Task: estimate the DFT-PBEsol result for a cadmium atom occupying a nickel lattice site (Cd_Ni) in tetragonal Cu2NiAsS4 (space group I-42m) (1 of 4 replaced).
Answer: density of states within about 0.4 eV of the Fermi level 0.461 states/eV per atom

Q: What does sX-LDA give for the (11-20) face of trigonal RbGeSbBr6 (space group P312) (film thickness 10.8 Å)?
A: The theoretical band gap is 2.66 eV.

Task: estimate the DFT-PBEsol result for CoPtNi6 (space group P4/mmm).
Answer: density of states within about 0.4 eV of the Fermi level 1.403 states/eV per atom, spin polarisation near the Fermi level -59.48 % and largest spin moment on one atom 1.821 μB

Q: What does hybrid DFT (HSE06) give for Ti8TaWCo6 (space group I4/mmm)?
A: The theoretical band gap is 0.00 eV.

Task: estimate the rMS-RPBEl result for a 2D sheet of monoclinic TiSTe (space group P2/m) (4L).
Answer: work function 4.95 eV

Q: What does r²SCAN+SOC give for a vanadium atom occupying a niobium lattice site (next to 12 Co, 1 Nb and 3 W) in trigonal TaNb2WCo8 (space group P3m1) (1 of 6 replaced) (remark: doubtful: it includes the strain energy of another functional's geometry)?
A: The substitution energy is 0.31 eV.

Q: What does hybrid DFT (HSE06) give for a bismuth atom occupying a tin lattice site (Bi_Sn) in orthorhombic SnAl4O7 (space group Pmn2_1) (1 of 4 replaced)?
A: The theoretical widest gap near the Fermi level is 2.313 eV, the theoretical gap between filled and empty levels is 1.477 eV and the net spin moment of the cell is 1 μB.

Q: What does DFT (LDA) give for a lanthanum atom occupying a titanium lattice site (La_Ti) in Cu3Au-type TiIr3 (1 of 8 replaced)?
A: The density of states within about 0.4 eV of the Fermi level is 0.789 states/eV per atom.

Q: What does DFT-PBEsol give for Pt6TeSe5 (space group R32) (remark: doubtful: the cell and its end members may not have kept one structure)?
A: The energy of mixing from PtTe and PtSe in the P63/mmc structure is 5.501 meV/atom.

Task: estimate the DFT-PBEsol result for a neutral vacancy on the barium sublattice (V_Ba) in cubic Ba4ScNb3O12 (space group Im-3m) (relative to the pure elements, supercell of 40 atoms).
Answer: defect formation energy 3.33 eV

Task: estimate the N12 result for orthorhombic MoI3 (space group Pmmn).
Answer: largest spin moment on one atom 1.784 μB

Q: What does hybrid DFT (HSE06) give for orthorhombic V3PN (space group Cmcm)?
A: The theoretical band gap is 0.00 eV.
Experiment gives V3PN (Cmcm) a band gap of 0 eV (filled Re3B type, a metal, no gap).

Task: estimate the DFT (r2SCAN) result for the (10-10) face of hexagonal ScIrGa (space group P-62m) (film thickness 12.1 Å).
Answer: density of states within about 0.2 eV of the Fermi level 0.658 states/eV per atom

Q: What does GAM give for the (100) face of orthorhombic PbO (space group P2_12_12_1) (film thickness 7.9 Å) (remark: doubtful: it includes the strain energy of another functional's geometry)?
A: The surface energy is 0.33 J/m2.

Task: estimate the DFT (r2SCAN) result for a lead atom occupying a gallium lattice site (Pb_Ga) in tetragonal Hf4FeGa (space group P4/mcc) (1 of 4 replaced).
Answer: density of states within about 0.4 eV of the Fermi level 0.936 states/eV per atom

Q: What does PET-OMAD-S (machine-learned potential) give for a neutral vacancy on the germanium sublattice (V_Ge) (next to 2 Ge) in orthorhombic La3PdGe3 (space group Imm2) (relative to the pure elements, supercell of 35 atoms)?
A: The defect formation energy is 1.63 eV.

Task: estimate the MACE-MPA-0 (machine-learned potential) result for the (010) face of monoclinic PbSn5Se6 (space group C2/m) (film thickness 19.0 Å).
Answer: surface energy 0.25 J/m2

Task: estimate the DFT-PBEsol result for the (010) face of orthorhombic LaCo2Zn5 (space group Immm) (film thickness 3.6 Å) (remark: doubtful).
Answer: density of states within about 0.2 eV of the Fermi level 0.630 states/eV per atom

Q: What does DFT-PBEsol give for CsRb2In9 (space group I-4m2)?
A: The density is 5.376 g/cm³, the mean distance to the nearest neighbour is 3.139 Å, the lattice constant a is 7.030 Å, the lattice constant c is 16.72 Å, the mean distance from Cs to its 16 nearest neighbours is 4.108 Å and the mean distance from Rb to its 16 nearest neighbours is 4.147 Å.

Task: estimate the DFT-PBEsol result for Fe substituting for Sn in cubic BaSnO3 (space group Pm-3m) (1 in 8).
Answer: net spin moment of the cell 4 μB and largest spin moment on one atom 3.152 μB

Q: What does DFT (r2SCAN) give for a neutral vacancy on the zinc sublattice (V_Zn) (site 1 of 2) in tetragonal Hf4CuZn3 (space group P4/mmm) (32-atom supercell)?
A: The density of states within about 0.4 eV of the Fermi level is 0.797 states/eV per atom.

Q: What does DFT-PBEsol give for a (001)-cut slab of YScSb2 (roughly 8 Å in thickness, a {110} face of the cubic parent, outermost antimony substituted with arsenic)?
A: The electron affinity is 3.64 eV.

Task: estimate the DFT-PBEsol result for Nb substituting for Zr (site 2 of 3) in Zr7TiN8 (space group P4/mmm) (1 in 14).
Answer: density of states within about 0.4 eV of the Fermi level 0.338 states/eV per atom

Q: What does HISS give for the (100) face of tetragonal Pt4Zn3Ga (space group I4/mmm) (film thickness 6.0 Å) (remark: doubtful: it includes the strain energy of another functional's geometry)?
A: The surface energy is 1.72 J/m2.